Within DFT (r2SCAN), a B dopant on a Be site complexed with a Li dopant on a Be site (B_Be–Li_Be) in wurtzite BeO in P6₃mc (charge 0, Cs symmetry, atom: the defect's Li, with 4 O as neighbours) is found to have a highest local vibrational mode (LVM) frequency with only this atom allowed to move of 651 1/cm, an Einstein wavenumber along the intermediate principal axis (all other atoms fixed) of 622 1/cm and a ν̃_E (softest axis, all other atoms fixed) of 601 1/cm.
Within DFT (r2SCAN), F on O's site next to interstitial H in alpha-quartz SiO2 in P3221 (charge 0, C1 symmetry, atom: the defect's F, with 1 Si as neighbours) is found to have a highest local vibrational mode (LVM) frequency with only this atom allowed to move of 711 1/cm, an Einstein wavenumber along the intermediate principal axis (all other atoms fixed) of 242 1/cm and a ν̃_E (softest axis, all other atoms fixed) of 228 1/cm.
Within DFT (r2SCAN), a C dopant on an O site complexed with a C dopant on an O site (C_O–C_O) in c-In₂O₃ (charge +4, C1 symmetry, atom: the defect's C nearest to C, with 1 C, 3 In and 2 O as neighbours) (remark: further local modes may be missing) is found to have a highest local vibrational mode (LVM) frequency with only this atom allowed to move of 1001 1/cm, an Einstein wavenumber along the intermediate principal axis (all other atoms fixed) of 735 1/cm and a ν̃_E (softest axis, all other atoms fixed) of 484 1/cm.
Within DFT (r2SCAN), a C dopant on a N site (C_N) in Si₂N₂O in Cmc2₁ (charge 0, C1 symmetry, atom: the defect's C, with 3 Si as neighbours) is found to have a highest local vibrational mode (LVM) frequency with only this atom allowed to move of 926 1/cm, an Einstein wavenumber along the intermediate principal axis (all other atoms fixed) of 905 1/cm and a ν̃_E (softest axis, all other atoms fixed) of 437 1/cm.